OH-terminated α-cristobalite SiO₂(101), 4.9 single SiOH/nm², reaction O-H* + W(NtBu)2(NMe2)2 → O-W(NtBu)2(NMe2)* + HNMe2 (first ligand exchange), A = 1.63 nm² per surface cell | HSE06-D3(BJ)//r2SCAN+rVV10 (remark: not checked against measurements) | reactant adsorption energy (negative if bound): -1.24 eV | energy of reaction between isolated reactants and isolated products: -1.27 eV | E_rxn at the most stable site found (separated products vs. separated reactants): -1.48 eV | reaction energy to the adsorbed product state, referenced to the separated reactants, before desorption: -1.72 eV | ΔE_des of the gaseous product: 0.45 eV
otherwise saturated Cl/Si(001)-(2×1) surface, reaction AlCl3(g) → AlCl2* + Cl* (dissociative adsorption) at the two atoms of one dimer (bare Si and bare Si), in-plane supercell area of 2.36 nm² | r2SCAN+rVV10 (remark: not checked against measurements) | E_ads before reaction (negative = bound): -1.98 eV | energy of reaction from isolated reactants to product: -1.97 eV